TM run on tetragonal tin platinum oxide (SnPtO4) [I41md] finished: hole mass (harmonic mean over directions) = 2.087 m_e